rhombohedral YHfP₂ [#166] by GGA-PBEsol → bulk elastic modulus 121 GPa
hexagonal MnAl₅ [#189] by GGA-PBEsol → bulk elastic modulus 120 GPa
tetragonal Li₂TlAsS₄ [#121] by SevenNet-0 (machine-learned potential) (remark: doubtful: it relaxed to a cell whose proportions differ from the given one's by over 8%) → bulk elastic modulus 22 GPa
rhombohedral CoAg₂Cu [#160] by PET-OMat-S (machine-learned potential) → bulk elastic modulus 117 GPa
triclinic In₃Ga₅NAs₇ [#1] by PET-OMat-S (machine-learned potential) → bulk elastic modulus 55 GPa
Ta5Cu4Ge4 [I4/m] by GGA-PBEsol → bulk elastic modulus 197 GPa
monoclinic BiSbSeTe₂ [#8] by MACE-MPA-0+D3(BJ) (machine-learned potential) → bulk elastic modulus 35 GPa
orthorhombic InGa₄Te₇ [#31] by PET-OMat-S (machine-learned potential) → bulk elastic modulus 12 GPa